Relaxed structures from a DFT study of a neutral S atom on Si's site in clean Si(111)-2×2 with adatoms

They can include metastable forms and reference structures, such as a clean host or a free molecule. Learned potentials proposed many of the starting structures, and made any amorphous part.

A slab (H12SSi122), relaxed in r2SCAN+rVV10 with the first 36 atoms held:
135
Lattice="13.3149 0 0 6.6575 11.5311 0 0 0 30" pbc="T T F"
H 4.438 0 6
H 11.096 0 6
H 1.11 1.922 6
H 7.767 1.922 6
H 4.438 3.844 6
H 11.096 3.844 6
H 7.767 5.766 6
H 14.425 5.766 6
H 4.438 7.687 6
H 11.096 7.687 6
H 7.767 9.609 6
H 14.425 9.609 6
Si 4.438 0 7.49
Si 11.096 0 7.49
Si 1.11 1.922 7.49
Si 7.767 1.922 7.49
Si 4.438 3.844 7.49
Si 11.096 3.844 7.49
Si 7.767 5.766 7.49
Si 14.425 5.766 7.49
Si 4.438 7.687 7.49
Si 11.096 7.687 7.49
Si 7.767 9.609 7.49
Si 14.425 9.609 7.49
Si 0 0 8.275
Si 6.657 0 8.275
Si 3.329 1.922 8.275
Si 9.986 1.922 8.275
Si 6.658 3.844 8.275
Si 13.315 3.844 8.275
Si 3.329 5.766 8.275
Si 9.986 5.766 8.275
Si 6.657 7.687 8.275
Si 13.315 7.687 8.275
Si 9.986 9.609 8.275
Si 16.644 9.609 8.275
Si 0.006 0.007 10.621
Si 3.32 1.922 10.622
Si 9.986 1.922 10.633
Si 13.321 3.837 10.621
Si 6.66 3.853 10.621
Si 3.329 5.766 10.633
Si 9.977 5.768 10.621
Si 6.661 7.681 10.622
Si 13.319 7.695 10.622
Si 9.986 9.609 10.633
Si 16.634 9.608 10.621
Si 13.317 11.523 10.621
Si 2.22 0.001 11.426
Si 5.549 1.922 11.361
Si 12.208 1.922 11.421
Si 2.22 3.843 11.426
Si 8.875 3.846 11.421
Si 5.548 5.767 11.427
Si 12.205 5.765 11.361
Si 8.875 7.688 11.427
Si 15.533 7.687 11.426
Si 12.205 9.608 11.426
Si 18.862 9.61 11.361
Si 15.533 11.529 11.421
Si 5.542 1.922 13.692
Si 12.208 5.771 13.692
Si 5.551 9.604 13.692
Si 2.217 0.005 13.788
Si 12.222 1.922 13.782
Si 2.217 3.839 13.789
Si 8.868 3.858 13.782
Si 5.553 5.767 13.789
Si 8.873 7.683 13.789
Si 15.53 7.692 13.788
Si 12.211 9.608 13.789
Si 15.526 11.517 13.782
Si 4.456 0.027 14.534
Si 7.738 1.922 14.511
Si 4.456 3.817 14.534
Si 11.11 3.869 14.511
Si 14.392 5.764 14.534
Si 11.11 7.659 14.534
Si 17.767 7.716 14.534
Si 7.735 9.612 14.534
Si 17.768 11.506 14.511
Si 1.115 1.922 14.607
Si 7.764 5.771 14.607
Si 14.422 9.604 14.607
Si 4.498 0.078 16.887
Si 7.668 1.922 16.858
Si 4.499 3.766 16.887
Si 11.145 3.93 16.857
Si 14.327 5.753 16.887
Si 11.133 7.596 16.887
Si 17.79 7.779 16.887
Si 7.669 9.624 16.887
Si 17.802 11.446 16.857
Si 1.119 1.922 16.978
Si 7.762 5.774 16.978
Si 14.419 9.601 16.978
S 9.986 1.922 17.075
Si 3.329 5.766 17.319
Si 9.986 9.609 17.319
Si 13.313 0.037 17.838
Si 3.33 1.922 17.811
Si 13.314 3.808 17.838
Si 6.689 3.861 17.838
Si 9.955 5.747 17.838
Si 6.657 7.689 17.81
Si 13.314 7.687 17.81
Si 16.613 9.629 17.838
Si 13.347 11.514 17.838
Si 9.984 1.925 19.609
Si 16.642 5.769 19.589
Si 9.984 9.613 19.589
Si 6.623 0.126 20.231
Si 3.475 1.924 20.212
Si 6.622 3.72 20.231
Si 13.223 3.936 20.231
Si 10.112 5.734 20.231
Si 13.24 7.562 20.212
Si 6.584 7.814 20.212
Si 16.769 9.645 20.231
Si 19.879 11.44 20.231
Si 8.977 0.175 20.744
Si 12.004 1.923 20.743
Si 8.975 3.673 20.744
Si 15.578 3.939 20.711
Si 5.444 5.758 20.71
Si 15.592 7.605 20.711
Si 8.935 7.774 20.71
Si 12.101 9.618 20.711
Si 8.919 11.44 20.711
Si 5.555 1.922 21.306
Si 12.202 5.76 21.306
Si 18.859 9.616 21.307
Si 16.643 5.767 21.986
Si 9.986 9.61 21.986
Si 9.985 1.924 22.257

A slab (H12SSi122), relaxed in r2SCAN+rVV10 with the first 36 atoms held:
135
Lattice="13.3149 0 0 6.6575 11.5311 0 0 0 30" pbc="T T F"
H 4.438 0 6
H 11.096 0 6
H 1.11 1.922 6
H 7.767 1.922 6
H 4.438 3.844 6
H 11.096 3.844 6
H 7.767 5.766 6
H 14.425 5.766 6
H 4.438 7.687 6
H 11.096 7.687 6
H 7.767 9.609 6
H 14.425 9.609 6
Si 4.438 0 7.49
Si 11.096 0 7.49
Si 1.11 1.922 7.49
Si 7.767 1.922 7.49
Si 4.438 3.844 7.49
Si 11.096 3.844 7.49
Si 7.767 5.766 7.49
Si 14.425 5.766 7.49
Si 4.438 7.687 7.49
Si 11.096 7.687 7.49
Si 7.767 9.609 7.49
Si 14.425 9.609 7.49
Si 0 0 8.275
Si 6.657 0 8.275
Si 3.329 1.922 8.275
Si 9.986 1.922 8.275
Si 6.658 3.844 8.275
Si 13.315 3.844 8.275
Si 3.329 5.766 8.275
Si 9.986 5.766 8.275
Si 6.657 7.687 8.275
Si 13.315 7.687 8.275
Si 9.986 9.609 8.275
Si 16.644 9.609 8.275
Si 0.004 0.009 10.624
Si 3.314 1.92 10.62
Si 9.992 1.919 10.632
Si 13.316 3.837 10.622
Si 6.661 3.851 10.619
Si 9.985 5.768 10.621
Si 16.637 5.769 10.633
Si 6.66 7.687 10.62
Si 13.32 7.695 10.624
Si 9.988 9.612 10.634
Si 16.637 9.607 10.621
Si 13.32 11.518 10.62
Si 5.545 1.917 11.346
Si 2.217 -0.001 11.433
Si 12.21 1.922 11.435
Si 8.881 3.844 11.409
Si 15.529 3.844 11.421
Si 5.546 5.769 11.409
Si 12.211 5.767 11.375
Si 8.876 7.687 11.416
Si 15.532 7.692 11.435
Si 12.206 9.607 11.433
Si 18.861 9.615 11.374
Si 15.536 11.527 11.421
Si 5.539 1.907 13.672
Si 12.215 5.766 13.71
Si 18.859 9.618 13.708
Si 2.213 0.004 13.798
Si 12.218 1.923 13.801
Si 8.889 3.846 13.765
Si 15.512 3.839 13.783
Si 5.544 5.778 13.765
Si 8.88 7.693 13.775
Si 15.528 7.699 13.801
Si 12.211 9.606 13.798
Si 15.541 11.509 13.782
Si 4.452 0.024 14.541
Si 7.736 1.915 14.472
Si 4.448 3.813 14.474
Si 11.117 3.873 14.541
Si 7.766 5.764 14.543
Si 11.108 7.654 14.542
Si 17.768 7.721 14.539
Si 7.732 9.603 14.542
Si 1.117 1.92 14.627
Si 14.404 5.769 14.56
Si 14.419 9.615 14.626
Si 17.767 11.515 14.559
Si 7.706 1.913 16.806
Si 4.46 3.787 16.807
Si 4.477 0.068 16.897
Si 11.157 3.925 16.894
Si 7.773 5.778 16.897
Si 14.391 5.767 16.918
Si 11.108 7.602 16.897
Si 17.792 7.782 16.891
Si 7.686 9.579 16.896
Si 17.77 11.502 16.916
Si 1.145 1.936 17.004
Si 14.418 9.648 17.003
Si 9.983 9.605 17.324
Si 9.981 1.986 17.408
Si 3.387 5.794 17.407
S 6.656 3.842 17.516
Si 0.01 0.003 17.813
Si 13.335 3.844 17.826
Si 9.956 5.728 17.837
Si 6.64 7.645 17.837
Si 13.311 7.699 17.813
Si 16.634 9.627 17.824
Si 6.641 0.047 17.851
Si 3.376 1.932 17.852
Si 9.974 9.598 19.6
Si 9.919 1.913 19.676
Si 3.346 5.71 19.677
Si 13.229 3.932 20.216
Si 10.084 5.742 20.243
Si 13.241 7.544 20.207
Si 6.583 7.763 20.242
Si 16.76 9.582 20.212
Si 19.879 11.397 20.206
Si 6.598 0.107 20.262
Si 3.447 1.927 20.263
Si 12.07 1.897 20.74
Si 15.576 7.562 20.743
Si 8.925 7.776 20.727
Si 12.084 9.589 20.723
Si 8.914 11.42 20.725
Si 8.94 0.071 20.781
Si 6.579 3.717 20.793
Si 15.56 3.937 20.779
Si 8.907 3.744 20.882
Si 5.441 5.746 20.884
Si 12.188 5.743 21.298
Si 18.847 9.585 21.299
Si 5.481 1.811 21.425
Si 9.977 9.599 22.017
Si 10.03 1.886 22.142
Si 16.586 5.787 22.144

A slab (H12SSi122), relaxed in r2SCAN+rVV10 with the first 36 atoms held:
135
Lattice="13.3149 0 0 6.6575 11.5311 0 0 0 30" pbc="T T F"
H 4.438 0 6
H 11.096 0 6
H 1.11 1.922 6
H 7.767 1.922 6
H 4.438 3.844 6
H 11.096 3.844 6
H 7.767 5.766 6
H 14.425 5.766 6
H 4.438 7.687 6
H 11.096 7.687 6
H 7.767 9.609 6
H 14.425 9.609 6
Si 4.438 0 7.49
Si 11.096 0 7.49
Si 1.11 1.922 7.49
Si 7.767 1.922 7.49
Si 4.438 3.844 7.49
Si 11.096 3.844 7.49
Si 7.767 5.766 7.49
Si 14.425 5.766 7.49
Si 4.438 7.687 7.49
Si 11.096 7.687 7.49
Si 7.767 9.609 7.49
Si 14.425 9.609 7.49
Si 0 0 8.275
Si 6.657 0 8.275
Si 3.329 1.922 8.275
Si 9.986 1.922 8.275
Si 6.658 3.844 8.275
Si 13.315 3.844 8.275
Si 3.329 5.766 8.275
Si 9.986 5.766 8.275
Si 6.657 7.687 8.275
Si 13.315 7.687 8.275
Si 9.986 9.609 8.275
Si 16.644 9.609 8.275
Si 0.004 0.009 10.623
Si 3.314 1.92 10.62
Si 9.992 1.919 10.633
Si 13.316 3.837 10.622
Si 6.661 3.851 10.619
Si 9.984 5.768 10.621
Si 16.638 5.769 10.633
Si 6.66 7.687 10.62
Si 13.32 7.695 10.623
Si 9.987 9.611 10.634
Si 16.637 9.608 10.622
Si 13.32 11.518 10.62
Si 5.544 1.917 11.344
Si 12.21 1.922 11.435
Si 8.88 3.844 11.41
Si 15.53 3.844 11.422
Si 5.546 5.769 11.41
Si 12.21 5.767 11.373
Si 8.876 7.687 11.418
Si 15.532 7.692 11.435
Si 12.205 9.607 11.432
Si 18.862 9.614 11.372
Si 8.874 11.53 11.432
Si 15.536 11.528 11.422
Si 5.538 1.906 13.668
Si 12.214 5.765 13.707
Si 18.858 9.617 13.706
Si 2.212 0.002 13.798
Si 12.216 1.922 13.801
Si 8.89 3.847 13.766
Si 15.513 3.839 13.785
Si 5.543 5.779 13.766
Si 8.88 7.694 13.778
Si 15.528 7.697 13.801
Si 12.211 9.605 13.798
Si 15.54 11.511 13.785
Si 4.451 0.023 14.539
Si 7.732 1.919 14.473
Si 4.453 3.812 14.474
Si 11.118 3.874 14.543
Si 7.766 5.763 14.545
Si 11.109 7.653 14.544
Si 17.768 7.722 14.542
Si 7.73 9.603 14.544
Si 1.116 1.92 14.624
Si 14.4 5.769 14.558
Si 14.419 9.614 14.624
Si 17.768 11.512 14.558
Si 7.704 1.912 16.808
Si 4.46 3.784 16.808
Si 4.474 0.063 16.896
Si 11.152 3.917 16.895
Si 7.774 5.779 16.9
Si 14.387 5.759 16.914
Si 11.11 7.597 16.9
Si 17.788 7.774 16.894
Si 7.681 9.577 16.9
Si 17.765 11.496 16.913
Si 1.137 1.933 17
Si 14.419 9.639 17
Si 9.98 9.6 17.327
Si 9.977 1.976 17.404
Si 3.38 5.785 17.405
S 6.658 3.845 17.528
Si 0.005 0.001 17.815
Si 6.64 0.038 17.841
Si 3.369 1.926 17.842
Si 13.332 3.84 17.831
Si 9.957 5.725 17.843
Si 6.636 7.642 17.841
Si 13.312 7.693 17.816
Si 16.631 9.622 17.83
Si 9.974 9.596 19.601
Si 9.925 1.915 19.675
Si 3.351 5.713 19.675
Si 13.233 3.932 20.222
Si 10.089 5.737 20.249
Si 13.251 7.54 20.209
Si 6.58 7.761 20.248
Si 16.758 9.584 20.221
Si 19.875 11.406 20.209
Si 6.628 0.085 20.251
Si 3.414 1.942 20.252
Si 12.058 1.905 20.749
Si 15.591 7.554 20.749
Si 8.924 7.772 20.731
Si 12.09 9.583 20.722
Si 8.908 11.421 20.723
Si 8.961 0.084 20.798
Si 6.588 3.729 20.787
Si 15.563 3.96 20.798
Si 8.936 3.725 20.893
Si 5.41 5.759 20.893
Si 5.493 1.828 21.315
Si 12.193 5.744 21.301
Si 5.535 9.588 21.295
Si 9.981 9.603 22.007
Si 10.036 1.881 22.194
Si 16.579 5.79 22.195

A slab (H12SSi122), relaxed in r2SCAN+rVV10 with the first 36 atoms held:
135
Lattice="13.3149 0 0 6.6575 11.5311 0 0 0 30" pbc="T T F"
H 4.438 0 6
H 11.096 0 6
H 1.11 1.922 6
H 7.767 1.922 6
H 4.438 3.844 6
H 11.096 3.844 6
H 7.767 5.766 6
H 14.425 5.766 6
H 4.438 7.687 6
H 11.096 7.687 6
H 7.767 9.609 6
H 14.425 9.609 6
Si 4.438 0 7.49
Si 11.096 0 7.49
Si 1.11 1.922 7.49
Si 7.767 1.922 7.49
Si 4.438 3.844 7.49
Si 11.096 3.844 7.49
Si 7.767 5.766 7.49
Si 14.425 5.766 7.49
Si 4.438 7.687 7.49
Si 11.096 7.687 7.49
Si 7.767 9.609 7.49
Si 14.425 9.609 7.49
Si 0 0 8.275
Si 6.657 0 8.275
Si 3.329 1.922 8.275
Si 9.986 1.922 8.275
Si 6.658 3.844 8.275
Si 13.315 3.844 8.275
Si 3.329 5.766 8.275
Si 9.986 5.766 8.275
Si 6.657 7.687 8.275
Si 13.315 7.687 8.275
Si 9.986 9.609 8.275
Si 16.644 9.609 8.275
Si 0.006 0.004 10.619
Si 3.312 1.921 10.618
Si 9.993 1.911 10.642
Si 13.322 3.835 10.619
Si 6.638 3.851 10.623
Si 9.986 5.78 10.628
Si 16.636 5.769 10.63
Si 6.663 7.68 10.618
Si 13.323 7.7 10.619
Si 9.989 9.616 10.631
Si 16.638 9.605 10.619
Si 13.32 11.521 10.618
Si 8.864 3.849 11.336
Si 2.218 0.001 11.425
Si 5.539 1.915 11.352
Si 12.213 1.919 11.422
Si 2.219 3.844 11.425
Si 5.54 5.77 11.416
Si 12.215 5.768 11.356
Si 8.878 7.694 11.417
Si 15.534 7.691 11.426
Si 5.55 9.608 11.359
Si 12.208 9.609 11.424
Si 15.535 11.523 11.419
Si 5.532 1.93 13.674
Si 12.216 5.783 13.68
Si 5.562 9.596 13.688
Si 12.219 1.908 13.777
S 8.857 3.846 13.751
Si 15.519 3.837 13.785
Si 5.546 5.749 13.769
Si 8.897 7.676 13.77
Si 15.543 7.694 13.786
Si 12.226 9.619 13.783
Si 8.881 11.528 13.785
Si 15.547 11.527 13.774
Si 4.463 0.028 14.528
Si 7.674 1.842 14.546
Si 4.443 3.814 14.525
Si 14.398 5.769 14.533
Si 4.469 7.708 14.527
Si 11.125 7.668 14.525
Si 7.745 9.596 14.526
Si 17.781 11.493 14.522
Si 1.111 1.917 14.606
Si 11.254 3.88 14.568
Si 7.727 5.826 14.611
Si 14.435 9.617 14.605
Si 4.485 0.073 16.878
Si 7.696 1.934 16.879
Si 4.48 3.775 16.878
Si 11.142 3.915 16.89
Si 14.349 5.769 16.882
Si 11.144 7.621 16.879
Si 4.486 7.751 16.876
Si 7.698 9.606 16.874
Si 17.8 11.462 16.873
Si 1.113 1.921 16.976
Si 7.784 5.747 16.969
Si 14.434 9.613 16.975
Si 9.993 1.925 17.286
Si 3.332 5.764 17.303
Si 9.996 9.612 17.298
Si 0.009 0.002 17.787
Si 3.327 1.921 17.794
Si 6.662 3.849 17.794
Si 13.33 3.839 17.798
Si 9.99 5.768 17.793
Si 6.672 7.676 17.773
Si 13.326 7.697 17.795
Si 16.647 9.609 17.788
Si 13.326 11.528 17.787
Si 9.992 1.932 19.565
Si 3.339 5.761 19.58
Si 9.998 9.608 19.575
Si 6.592 0.126 20.191
Si 3.481 1.924 20.193
Si 6.593 3.719 20.195
Si 13.257 3.97 20.201
Si 10.139 5.764 20.195
Si 13.251 7.565 20.194
Si 6.6 7.801 20.176
Si 16.796 9.608 20.186
Si 6.594 11.405 20.185
Si 8.942 0.098 20.688
Si 12.102 1.921 20.689
Si 8.942 3.744 20.704
Si 2.283 3.938 20.714
Si 5.444 5.765 20.707
Si 15.601 7.589 20.698
Si 8.943 7.784 20.701
Si 12.105 9.611 20.705
Si 8.941 11.433 20.698
Si 5.557 1.921 21.306
Si 12.214 5.767 21.306
Si 5.562 9.598 21.284
Si 9.999 1.911 21.98
Si 3.341 5.769 22.002
Si 9.992 9.61 21.99

A slab (H12SSi122), relaxed in r2SCAN+rVV10 with the first 36 atoms held:
135
Lattice="13.3149 0 0 6.6575 11.5311 0 0 0 30" pbc="T T F"
H 4.438 0 6
H 11.096 0 6
H 1.11 1.922 6
H 7.767 1.922 6
H 4.438 3.844 6
H 11.096 3.844 6
H 7.767 5.766 6
H 14.425 5.766 6
H 4.438 7.687 6
H 11.096 7.687 6
H 7.767 9.609 6
H 14.425 9.609 6
Si 4.438 0 7.49
Si 11.096 0 7.49
Si 1.11 1.922 7.49
Si 7.767 1.922 7.49
Si 4.438 3.844 7.49
Si 11.096 3.844 7.49
Si 7.767 5.766 7.49
Si 14.425 5.766 7.49
Si 4.438 7.687 7.49
Si 11.096 7.687 7.49
Si 7.767 9.609 7.49
Si 14.425 9.609 7.49
Si 0 0 8.275
Si 6.657 0 8.275
Si 3.329 1.922 8.275
Si 9.986 1.922 8.275
Si 6.658 3.844 8.275
Si 13.315 3.844 8.275
Si 3.329 5.766 8.275
Si 9.986 5.766 8.275
Si 6.657 7.687 8.275
Si 13.315 7.687 8.275
Si 9.986 9.609 8.275
Si 16.644 9.609 8.275
Si 13.314 0.008 10.617
Si 3.304 1.922 10.631
Si 9.987 1.922 10.63
Si 13.314 3.837 10.617
Si 6.669 3.866 10.631
Si 9.98 5.77 10.617
Si 16.643 5.767 10.63
Si 6.664 7.685 10.617
Si 13.321 7.692 10.617
Si 9.986 9.608 10.63
Si 16.637 9.606 10.617
Si 13.326 11.513 10.632
Si 5.547 1.925 11.3
Si 12.207 1.922 11.421
Si 8.883 3.848 11.419
Si 15.526 3.848 11.418
Si 5.548 5.774 11.418
Si 12.205 5.767 11.354
Si 8.875 7.686 11.421
Si 15.533 7.689 11.421
Si 12.206 9.603 11.419
Si 18.862 9.61 11.354
Si 8.869 11.528 11.419
Si 15.539 11.528 11.419
S 5.546 1.925 13.658
Si 12.207 5.766 13.677
Si 5.546 9.608 13.677
Si 2.198 0.011 13.773
Si 12.203 1.924 13.779
Si 15.515 3.831 13.772
Si 8.877 3.867 13.773
Si 5.568 5.776 13.772
Si 8.876 7.691 13.779
Si 15.535 7.685 13.779
Si 12.225 9.6 13.773
Si 15.531 11.509 13.773
Si 11.113 3.875 14.519
Si 14.39 5.763 14.519
Si 4.457 7.716 14.519
Si 11.114 7.659 14.518
Si 7.73 9.61 14.519
Si 17.768 11.502 14.518
Si 7.838 1.924 14.559
Si 14.413 1.922 14.598
Si 4.406 3.9 14.554
Si 7.772 5.775 14.598
Si 14.43 9.6 14.598
Si 11.058 11.469 14.56
Si 4.493 0.098 16.887
Si 7.655 1.923 16.887
Si 4.494 3.747 16.885
Si 11.128 3.916 16.868
Si 14.346 5.759 16.868
Si 11.141 7.624 16.866
Si 4.482 7.752 16.868
Si 7.688 9.618 16.868
Si 17.785 11.46 16.866
Si 14.418 1.923 16.969
Si 7.769 5.772 16.969
Si 14.426 9.606 16.969
Si 9.97 1.922 17.247
Si 3.337 5.752 17.25
Si 9.994 9.624 17.246
Si 13.311 0.008 17.784
Si 3.312 1.923 17.802
Si 13.311 3.838 17.784
Si 6.665 3.859 17.802
Si 9.981 5.773 17.784
Si 6.665 7.688 17.784
Si 13.323 7.689 17.783
Si 16.638 9.603 17.783
Si 13.322 11.519 17.802
Si 9.972 1.925 19.547
Si 3.333 5.759 19.548
Si 9.99 9.623 19.547
Si 6.586 0.124 20.195
Si 3.47 1.925 20.195
Si 6.584 3.723 20.195
Si 13.243 3.968 20.184
Si 10.127 5.768 20.183
Si 13.242 7.567 20.183
Si 6.586 7.812 20.184
Si 16.785 9.612 20.183
Si 19.9 11.41 20.183
Si 8.938 0.107 20.689
Si 12.082 1.923 20.672
Si 8.937 3.742 20.687
Si 15.593 3.951 20.689
Si 5.426 5.768 20.689
Si 15.593 7.586 20.672
Si 8.937 7.795 20.672
Si 12.082 9.61 20.689
Si 8.935 11.428 20.687
Si 5.547 1.923 21.302
Si 12.204 5.767 21.29
Si 18.862 9.611 21.29
Si 9.991 1.924 21.984
Si 16.639 5.773 21.983
Si 9.981 9.606 21.985

A slab (H12SSi122), relaxed in r2SCAN+rVV10 with the first 36 atoms held:
135
Lattice="13.3149 0 0 6.6575 11.5311 0 0 0 30" pbc="T T F"
H 4.438 0 6
H 11.096 0 6
H 1.11 1.922 6
H 7.767 1.922 6
H 4.438 3.844 6
H 11.096 3.844 6
H 7.767 5.766 6
H 14.425 5.766 6
H 4.438 7.687 6
H 11.096 7.687 6
H 7.767 9.609 6
H 14.425 9.609 6
Si 4.438 0 7.49
Si 11.096 0 7.49
Si 1.11 1.922 7.49
Si 7.767 1.922 7.49
Si 4.438 3.844 7.49
Si 11.096 3.844 7.49
Si 7.767 5.766 7.49
Si 14.425 5.766 7.49
Si 4.438 7.687 7.49
Si 11.096 7.687 7.49
Si 7.767 9.609 7.49
Si 14.425 9.609 7.49
Si 0 0 8.275
Si 6.657 0 8.275
Si 3.329 1.922 8.275
Si 9.986 1.922 8.275
Si 6.658 3.844 8.275
Si 13.315 3.844 8.275
Si 3.329 5.766 8.275
Si 9.986 5.766 8.275
Si 6.657 7.687 8.275
Si 13.315 7.687 8.275
Si 9.986 9.609 8.275
Si 16.644 9.609 8.275
Si 0.01 0.006 10.62
Si 3.319 1.919 10.645
Si 9.991 1.919 10.629
Si 13.317 3.828 10.612
Si 6.684 3.89 10.619
Si 9.985 5.774 10.616
Si 16.638 5.768 10.629
Si 6.665 7.691 10.616
Si 13.315 7.7 10.62
Si 9.982 9.603 10.632
Si 16.629 9.604 10.612
Si 13.316 11.521 10.645
Si 12.212 5.756 11.347
Si 18.851 9.611 11.347
Si 12.21 1.915 11.424
Si 5.575 1.969 11.353
Si 8.895 3.849 11.414
Si 15.53 3.844 11.415
Si 5.543 5.784 11.414
Si 8.873 7.682 11.431
Si 15.525 7.688 11.424
Si 12.194 9.609 11.441
Si 8.881 11.521 11.441
Si 15.535 11.528 11.415
S 5.592 1.998 13.638
Si 12.209 5.674 13.666
Si 18.78 9.567 13.666
Si 12.204 1.881 13.782
Si 2.229 3.787 13.767
Si 8.869 3.869 13.768
Si 5.573 5.772 13.768
Si 8.877 7.689 13.789
Si 15.499 7.666 13.782
Si 12.213 9.509 13.794
Si 8.785 11.488 13.794
Si 15.479 11.513 13.767
Si 7.735 1.951 14.516
Si 4.479 3.831 14.515
Si 11.105 3.815 14.525
Si 14.394 5.722 14.521
Si 11.134 7.558 14.509
Si 17.723 7.68 14.526
Si 7.635 9.578 14.509
Si 17.73 11.484 14.52
Si 1.101 1.899 14.614
Si 7.774 5.778 14.605
Si 14.409 9.59 14.614
Si 10.738 10.912 14.909
Si 7.657 1.934 16.873
Si 4.502 3.754 16.872
Si 11.138 3.926 16.872
Si 14.348 5.762 16.868
Si 11.149 7.621 16.855
Si 4.487 7.766 16.872
Si 7.682 9.623 16.855
Si 10.023 9.674 16.941
Si 17.788 11.463 16.868
Si 4.541 0.179 17.02
Si 14.42 1.92 16.982
Si 7.774 5.78 16.973
Si 14.424 9.606 16.982
Si 9.984 1.932 17.259
Si 3.338 5.769 17.26
Si 6.713 0.003 17.845
Si 13.31 0.004 17.788
Si 3.302 1.972 17.845
Si 13.32 3.841 17.787
Si 6.671 3.868 17.8
Si 9.987 5.783 17.786
Si 6.67 7.698 17.785
Si 13.319 7.686 17.788
Si 16.638 9.613 17.786
Si 9.97 1.922 19.538
Si 3.33 5.755 19.539
Si 9.998 9.636 19.453
Si 6.585 0.108 20.231
Si 3.457 1.916 20.231
Si 6.583 3.719 20.197
Si 13.237 3.98 20.185
Si 10.122 5.795 20.178
Si 13.23 7.585 20.179
Si 6.612 7.82 20.178
Si 16.799 9.613 20.184
Si 6.607 11.409 20.179
Si 8.972 7.855 20.639
Si 8.934 0.097 20.7
Si 12.095 1.921 20.657
Si 8.936 3.764 20.674
Si 15.587 3.944 20.7
Si 5.445 5.778 20.674
Si 15.585 7.595 20.657
Si 12.021 9.609 20.657
Si 8.966 11.375 20.656
Si 5.549 1.926 21.309
Si 12.2 5.78 21.285
Si 5.562 9.612 21.284
Si 9.993 1.936 21.941
Si 16.649 5.781 21.941
Si 9.976 9.597 22.064
